First-principles data

Q: What does DFT (PBEsol) give for BaSrZr2O6 [Amm2]?
A: The average volume per atom is 14.3 Å^3/atom.